First-principles data

compound  symmetry  system  theory  result
Mg2SrO3  No. 71  non-spin-polarized  r²SCAN  formation energy -2.92 eV per atom
PbTi2O6  C2/m  -  r²SCANh  computed least direct gap 2.48 eV; computed band gap with spin-orbit coupling 2.23 eV; density 6.18 g/cm³; energy above competing phases 20 meV/atom
InGeTe3  No. 162  -  derived from AMSET without the carriers' screening of phonons (r²SCAN's bands fitted to HSE06's, with spin-orbit coupling), and from the phonons' Boltzmann equation (r²SCAN+rVV10)  peak figure of merit with holes at 600 K for the lattice scaled from 300 K 0.555
CaBi4O9  P2/c  -  G0W0@r²SCAN  electrons' onset of fast impact ionisation by G0W0 6.63 eV; computed band gap by G0W0, as the ionisation rates use it 2.37 eV; holes' onset of fast impact ionisation by G0W0 3.6 eV; lifetime of electrons 15 eV above the conduction bottom by G0W0 1.24 fs